DFT results

monoclinic Cs2Hg2I4Br2·H2O (space group Pc, no. 7) by r2SCAN+rVV10 -> electron DOS mass mde 0.39 mₑ, conduction band effective density of states Nc at 300 K 6.1e+18 cm⁻³, CB1–CB2 separation 0.64 eV, mh* 2.5 mₑ, hole DOS mass mdh 2.9 mₑ, 300 K effective density of valence-band states NV 1.2e+20 cm⁻³
HfGa (space group I41/amd) by DFT-r2SCAN -> magnitude of the Ga quadrupole coupling constant 11.1 MHz, highest pure quadrupole resonance frequency of gallium 6.16 MHz
hexagonal MoRhP (molybdenum rhodium phosphide) (space group P-62m, no. 189) by DFT-r2SCAN -> Mo-site Vzz -11.8 ×10²¹ V/m², asymmetry parameter η of the Mo EFG tensor 0.71, magnitude of the Mo quadrupole coupling constant 6.29 MHz, highest pure quadrupole resonance frequency of molybdenum 1.74 MHz, Rh-site Vzz -3.41 ×10²¹ V/m², asymmetry parameter η of the Rh EFG tensor 0.12
cubic CuTi4S8 (copper titanium sulfide) (space group F-43m, no. 216) by DFT-r2SCAN -> unscreened plasma frequency 2.04 eV, RMS Fermi velocity 2.61 ×10⁵ m/s, ρ0λ product 32.3 ×10⁻¹⁶ Ω m²
monoclinic Sr6CaMn4O13 (strontium calcium manganese oxide) (space group P2_1, no. 4) by DFT-HSE06 -> maximum absolute local magnetic moment on Mn (atomic-sphere integration) 3.11 μ_B
orthorhombic LiNb2O4 (lithium niobium oxide) (space group Pnnm, no. 58) by DFT-r2SCAN -> Li-site Vzz -0.09 ×10²¹ V/m², asymmetry parameter η of the Li EFG tensor 0.62, magnitude of the Li quadrupole coupling constant 0.089 MHz, highest pure quadrupole resonance frequency of lithium 0.047 MHz, Nb-site Vzz 4.19 ×10²¹ V/m², asymmetry parameter η of the Nb EFG tensor 0.47
orthorhombic intermetallic MgNiRh (space group Imma, no. 74) by DFT-r2SCAN -> second-order elastic constant C44 83.2 GPa, second-order elastic constant C55 96.5 GPa, second-order elastic constant C66 56.5 GPa
monoclinic La5As2O10Cl (space group C2/m, no. 12) by DFT-r2SCAN -> calculated direct band gap 3.73 eV